crystal, space group, system, functional, energy release (−ΔE) on reactive uptake of O2 [eV per molecule], relative mass taken up as O2 in the first step [%]
Cs5Ag3Cl4, "P-3m1, #164", species: O2, vdW-DF3-opt2, 6.71, 0.8
Hf5Tc2Ni3Sb5, "C2, #5", species: O2, r2SCAN meta-GGA, 10.51, 1.3
Na3Cu4S4, "P2/m, #10", species: O2, r2SCAN+rVV10, 4.86, 11.3
CsCl-type ZrCu, -, species: O2, r2SCAN meta-GGA, 12.26, 1.2
K2SbTe3, "P4/nmm, #129", species: O2, r2SCAN+rVV10, 4.67, 2.1